Calculated properties

- ZrP2 (Pnma), (010) surface, 5.2 Å film: PBEsol work function φ 4.21 eV
- Ti4InC2Sb (P-6m2), (11-20) surface, 8.0 Å film: LDA N(E) within ~0.2 eV of E_F 0.649 states/eV per atom
- HZO (I-4m2): GLLB-SC computed band gap 7.24 eV
- InGaAl2N4 (I-4), (100) surface plane, d_slab = 9.1 Å: r²SCAN+D3(BJ)-ATM computed lowest direct band-gap energy E_dir 0.799 eV
- Pb7S6Se (C2/m), (110) surface, 8.3 Å film: r²SCAN+rVV10 computed lowest direct band-gap energy E_dir 1.442 eV
- α-quartz silica, (0001) surface plane, d_slab = 9.1 Å: HSE06@PBE CBM depth below vacuum 4.12 eV; vs measured: SiO2 (phase not stated): electron affinity = 0.9 eV
- CuAlTe2 (I-42d), (110) surface, 8.5 Å film: PBEsol γ_surf 0.41 J m-2
- SrMgSe2 (P4/mmm): PET-OMAD-S (machine-learned potential) atomic volume 25.7 Å^3/atom
- r-TiAl2, (001) surface plane, d_slab = 6.1 Å: PBE (remark: doubtful) N(E) within ~0.2 eV of E_F 0.433 states/eV per atom
- Mg2TeSe (R-3m): PET-OMAD-S (machine-learned potential) atomic volume 22.9 Å^3/atom
- tungsten phosphide (P-6m2): PBEsol N(E) within ~0.4 eV of E_F 0.373 states/eV per atom
- ZrSi2 (Cmcm): PBEsol formation energy per atom -0.76 eV atom⁻¹; vs measured: formation enthalpy = -162 kJ/mol
- rhenium ditelluride (Pa-3), (110) surface plane, d_slab = 4.6 Å: PBEsol N(E) within ~0.2 eV of E_F 0.824 states/eV per atom
- silicon carbide (C2/m): PBE+D3(BJ) length of lattice vector a 3.778 angstrom, lattice constant b 9.657 angstrom, lattice parameter c 3.144 angstrom
- bcc Fe (Im-3m): LDA (remark: doubtful: the cell isn't fully relaxed) N(E) within ~0.4 eV of E_F 0.984 states/eV per atom, degree of spin polarisation around E_F 33.94 %, VRH shear modulus G 135.0 GPa, Hill Young's modulus E_H 350.1 GPa, C11 397.1 GPa, C12 232.2 GPa; vs measured: shear modulus = 84 GPa (α, bcc), Young's modulus = 200 GPa (α), C11 = 233 GPa (bcc, single crystal, 298 K), C12 = 136 GPa (single crystal, 300 K)
- orthorhombic manganese phosphide, (100) surface plane, d_slab = 5.2 Å: PBE γ_surf 2.37 J m-2